First-principles data

At the HSE06 ΔSCF on r2SCAN+rVV10 geometries level, an N atom (bonded to 2 H and C, and to Hf of the surface; donating an H bond to O) of intact adsorbed aniline on amorphous HfO2 with 6.7 OH per nm² (coverage 0.84 per nm²) (remark: not checked against measurements; one small patch, and a learned potential made the glass) shows a core-level N 1s binding-energy shift (relative to N bonded to 2 H and C in gaseous aniline) of -0.89 eV.

At the HSE06 ΔSCF on r2SCAN+rVV10 geometries level, an N atom (bonded to 2 C and Zr) of intact adsorbed Zr(NMe2)4 on bare amorphous InGaZnO4 (coverage 0.86 per nm²) (remark: not checked against measurements; one small patch, and a learned potential made the glass; partly dissociated, with a bond stretched by over 18%) shows a core-level N 1s binding-energy shift (relative to N bonded to 2 C and Zr in gaseous Zr(NMe2)4) of 0.86 eV.

At the PBEsol ΔSCF on r2SCAN+rVV10 geometries level, an N atom (in C10H24N3W; bonded to C and W; one of 2 alike) of the adsorbed product of the step O-H* + W(NtBu)2(NMe2)2 → O-W(NtBu)2(NMe2)* + HNMe2 on low-cristobalite SiO2 (101) facet terminated by single silanols at 4.9/nm² (at a coverage of 0.61/nm²) (remark: not checked against measurements; the product may have lower forms) shows a core-level N 1s binding-energy shift (relative to N bonded to C and W in gaseous W(NtBu)2(NMe2)2) of 0.54 eV.

At the HSE06 ΔSCF on r2SCAN geometries level, the B_{Al}–H_{i} pair in AlN (charge +1, atom: N with 1 H at 1.01 Å and 3 Al at 1.88 to 1.90 Å, 1.0 Å from the defect) (remark: such values missed their lab check) shows a core-level N 1s binding-energy shift (relative to the perfect crystal) of 1.28 eV.

According to PBEsol ΔSCF on r2SCAN+rVV10 geometries, an N atom (bonded to H, C and N) of intact adsorbed benzotriazole on clean RuAl(110) slab (at a coverage of 1.00/nm²) (remark: not checked against measurements) has a core-level N 1s binding-energy shift (relative to N bonded to H, C and N in gaseous benzotriazole, after adding the adsorbate-free surface's work function) of -1.93 eV.

According to r2SCAN ΔSCF on r2SCAN+rVV10 geometries, an N atom (bonded to 3 C, and to Mo of the surface; one of 2 alike) of intact adsorbed 1,3-dimethylimidazol-2-ylidene on bare Mo(110) (coverage 0.89 per nm²) (remark: not checked against measurements) has a core-level N 1s binding-energy shift (relative to N bonded to 3 C in gaseous IMe, after adding the adsorbate-free surface's work function) of -1.08 eV, an initial-state part of the N 1s shift (relative to N bonded to 3 C in gaseous IMe, after adding the adsorbate-free surface's work function) of 1.77 eV and a final-state (screening) part of the N 1s shift (relative to N bonded to 3 C in gaseous IMe, after adding the adsorbate-free surface's work function) of -2.85 eV.

At the r2SCAN ΔSCF on r2SCAN+rVV10 geometries level, an N atom (in C8H24N4Ta; bonded to 2 C and Ta; N-C 1.44 to 1.46 Å, N-Ta 2.05 Å) of reacted Ta(NMe2)5 (split into C8H24N4Ta (on Ru) and C2H6N (on Ru)) on bare Ru(0001) (coverage 0.99 per nm²) (remark: not checked against measurements; other products may be lower) shows a core-level N 1s binding-energy shift (relative to N bonded to 2 C and Ta in gaseous Ta(NMe2)5, the mean over its unlike such atoms, after adding the adsorbate-free surface's work function) of 0.20 eV, an initial-state part of the N 1s shift (relative to N bonded to 2 C and Ta in gaseous Ta(NMe2)5, the mean over its unlike such atoms, after adding the adsorbate-free surface's work function) of 2.19 eV and a final-state (screening) part of the N 1s shift (relative to N bonded to 2 C and Ta in gaseous Ta(NMe2)5, the mean over its unlike such atoms, after adding the adsorbate-free surface's work function) of -1.99 eV.

According to HSE06 ΔSCF, an N atom (bonded to 4 Al at 1.90 to 1.92 Å; 3.3 Å into the Al0.25Ga0.75N from the interface at the N face (000-1) of Al0.25Ga0.75N) in a stack of SiO2 on the polar faces of Al0.25Ga0.75N (remark: atoms' shifts narrowly missed their lab check; one small model of the interface) has a core-level N 1s binding-energy shift (relative to the mean line inside the Al0.25Ga0.75N) of 0.02 eV.

At the HSE06 ΔSCF on r2SCAN+rVV10 geometries level, an N atom (in C6H19AlN3; bonded to 2 C and Al; accepting an H bond from O) of reacted Al(NMe2)3 (turned into C6H19AlN3 (with H from the slab, on Al and O)) on amorphous Al2O3 surface with OH at an areal density of 7.2 nm⁻² (at a coverage of 0.90/nm²) (remark: not checked against measurements; one small patch, and a learned potential made the glass; the surface is metastable, as it has a lower form; other products may be lower) shows a core-level N 1s binding-energy shift (relative to N bonded to 2 C and Al in gaseous Al(NMe2)3) of -0.03 eV.

According to r2SCAN ΔSCF, Ta_{Si} in beta-N4Si3 (charge +1, atom: N with 2 Si at 1.75 Å and 1 Ta at 1.92 Å, 1.9 Å from the defect) (remark: such values missed their lab check) has a core-level N 1s binding-energy shift (relative to the same site in the perfect crystal) of 0.69 eV, a core-level N 1s binding-energy shift (relative to the mean over N's sites in the perfect crystal) of 0.79 eV, an initial-state part of the N 1s shift (relative to the same site in the perfect crystal) of 1.08 eV and a final-state (screening) part of the N 1s shift (relative to the same site in the perfect crystal) of -0.39 eV.

At the r2SCAN ΔSCF on r2SCAN+rVV10 geometries level, an N atom (in H4NSi3; bonded to 3 Si, and to Ir of the surface) of reacted trisilylamine (split into H4NSi3 (on Ir and O) and 5 × H (on Ir)) on Ir(111), with a quarter layer of O in fcc hollows (2×2) (coverage 0.98 per nm²) (remark: not checked against measurements; other products may be lower) shows a core-level N 1s binding-energy shift (relative to N bonded to 3 Si in gaseous SiH3(NSi2H6), after adding the adsorbate-free surface's work function) of -0.80 eV, an initial-state part of the N 1s shift (relative to N bonded to 3 Si in gaseous SiH3(NSi2H6), after adding the adsorbate-free surface's work function) of 2.19 eV and a final-state (screening) part of the N 1s shift (relative to N bonded to 3 Si in gaseous SiH3(NSi2H6), after adding the adsorbate-free surface's work function) of -2.99 eV.

At the r2SCAN ΔSCF on r2SCAN+rVV10 geometries level, an N atom (in C8H25HfN4; bonded to 2 C and Hf; accepting an H bond from O; one of 2 alike) of reacted Hf(NMe2)4 (turned into C8H25HfN4 (with H from the slab, on O)) on 4H-SiC(0001):OH (all top Si atoms singly terminated) (at a coverage of 1.02/nm²) (remark: not checked against measurements; an idealized termination; other products may be lower) shows a core-level N 1s binding-energy shift (relative to N bonded to 2 C and Hf in gaseous Hf(NMe2)4) of -0.18 eV, an initial-state part of the N 1s shift (relative to N bonded to 2 C and Hf in gaseous Hf(NMe2)4) of 0.88 eV and a final-state (screening) part of the N 1s shift (relative to N bonded to 2 C and Hf in gaseous Hf(NMe2)4) of -1.06 eV.

According to PBEsol ΔSCF on r2SCAN geometries, O_{N} in N2OSi2 in Cmc21 (charge +1, atom: N with 3 Si at 1.70 to 1.74 Å, 2.8 Å from the defect) (remark: such values missed their lab check) has a core-level N 1s binding-energy shift (relative to the perfect crystal) of 0.91 eV.

According to r2SCAN ΔSCF, the N_{O}–V_{O} pair in rutile GeO2 in P42/mnm (charge +1, atom: N with 3 Ge at 1.79 to 1.93 Å, part of the defect) (remark: such values missed their lab check) has a core-level N 1s binding-energy shift (relative to N on O's site at charge -1) of 1.52 eV, an initial-state part of the N 1s shift (relative to N on O's site at charge -1) of 1.62 eV and a final-state (screening) part of the N 1s shift (relative to N on O's site at charge -1) of -0.10 eV.

According to HSE06 ΔSCF on r2SCAN+rVV10 geometries, an N atom (in C2H6N; bonded to 2 C, and to Zr of the surface) of the adsorbed product of the step Hf(NMe2)4 → Hf(NMe2)3* + NMe2* on bare monoclinic-phase ZrO2 (-111) substrate (at a coverage of 0.75/nm²) (remark: not checked against measurements; the product may have lower forms) has a core-level N 1s binding-energy shift (relative to N bonded to 2 C and Hf in gaseous Hf(NMe2)4) of -1.07 eV.

At the PBEsol ΔSCF on r2SCAN+rVV10 geometries level, an N atom (in C6H18N3Sn; bonded to 2 C and Sn) of reacted Sn(NMe2)4 (split into C6H18N3Sn (on Ti) and C2H6N (on Ti)) on clean TiN(100) slab (at a coverage of 0.86/nm²) (remark: not checked against measurements; other products may be lower; the hole is probably overscreened in this small cell; a charge-transfer final state, so the main line may lie higher) shows a core-level N 1s binding-energy shift (relative to N bonded to 2 C and Sn in gaseous Sn(NMe2)4, after adding the adsorbate-free surface's work function) of -2.07 eV.

According to HSE06 ΔSCF, an N atom (bonded to 4 Ga at 1.95 to 1.96 Å; 6.1 Å into the Al0.25Ga0.75N from the interface at the N face (000-1) of Al0.25Ga0.75N) in a stack of Al2O3 on Al0.25Ga0.75N(0001) (remark: atoms' shifts narrowly missed their lab check; one small model of the interface; the glass has partly ordered) has a core-level N 1s binding-energy shift (relative to the mean line inside the Al0.25Ga0.75N) of 0.08 eV.

According to PBEsol ΔSCF on r2SCAN geometries, the B_{Ga}–O_{N} pair in GaN (charge +1, atom: N with 1 B at 1.53 Å and 3 Ga at 2.03 Å, 1.5 Å from the defect) (remark: such values missed their lab check) has a core-level N 1s binding-energy shift (relative to the perfect crystal) of 0.85 eV.

At the RPBE ΔSCF on r2SCAN+rVV10 geometries level, an N atom (bonded to O, and to 2 Ni and Al of the surface) of intact adsorbed NO on clean NiAl(110) slab (at a coverage of 1.08/nm²) (remark: not checked against measurements) shows a core-level N 1s binding-energy shift (relative to N bonded to 3 H in gaseous NH3, after adding the adsorbate-free surface's work function) of -2.37 eV.

At the HSE06 ΔSCF level, an N atom (bonded to 3 Si at 1.76 to 1.79 Å; 4.3 Å into the amorphous Si3N4 from the interface) in a stack of Si3N4 on (001) silicon (remark: atoms' shifts narrowly missed their lab check; one small model of the interface) shows a core-level N 1s binding-energy shift (relative to the mean line inside the amorphous Si3N4) of 0.38 eV.

At the HSE06 ΔSCF level, an N atom (bonded to 1 H at 1.02 Å, 1 Al at 1.92 Å and 2 Ga at 1.94 to 1.97 Å; 3.5 Å from the defect's centre; 0.8 Å into the Al0.25Ga0.75N from the interface at the N face (000-1) of Al0.25Ga0.75N) at an N vacancy (charge +3; 2.3 Å into the amorphous Si3N4 from the interface at the N face (000-1) of Al0.25Ga0.75N) in a stack of Si3N4 on the polar faces of Al0.25Ga0.75N (remark: atoms' shifts narrowly missed their lab check; one small model of the interface; includes a wider rearrangement of the stack) shows a core-level N 1s binding-energy shift (relative to the mean line inside the Al0.25Ga0.75N without the defect) of 1.71 eV.

According to r2SCAN ΔSCF on HSE06 geometries, an N atom (bonded to 1 Al at 1.89 Å and 3 Ga at 1.95 Å; 5.1 Å from the defect's centre; 4.2 Å into the Al0.25Ga0.75N from the interface at the N face (000-1) of GaN) at an N vacancy (charge 0; spin moment 1 μB; 0.9 Å into the GaN from the interface at the N face (000-1) of GaN) in a stack of pseudomorphic Al0.25Ga0.75N on GaN(0001) (remark: atoms' shifts narrowly missed their lab check; one small model of the interface; the alloy is an ordered stand-in; the mean of any spin-split line) has a core-level N 1s binding-energy shift (relative to the same atom without the defect) of 0.04 eV.

According to PBEsol ΔSCF on HSE06 geometries, an N atom (bonded to 3 Si at 1.72 to 1.80 Å; 1.1 Å into the amorphous Si3N4 from the interface) in a stack of (1-100) GaN capped with Si3N4 (remark: atoms' shifts narrowly missed their lab check; one small model of the interface; includes this model's interface dipole) has a core-level N 1s binding-energy shift (relative to the mean line inside the GaN) of -0.83 eV, an initial-state part of the N 1s shift (relative to the mean line inside the GaN) of -1.58 eV and a final-state (screening) part of the N 1s shift (relative to the mean line inside the GaN) of 0.75 eV.

At the RPBE ΔSCF on r2SCAN+rVV10 geometries level, an N atom (bonded to 2 H and N, and to W of the surface; one of 2 alike) of intact adsorbed N2H4 on bare W(110) (coverage 0.88 per nm²) (remark: not checked against measurements) shows a core-level N 1s binding-energy shift (relative to N bonded to 2 H and N in gaseous N2H4, after adding the adsorbate-free surface's work function) of -0.06 eV.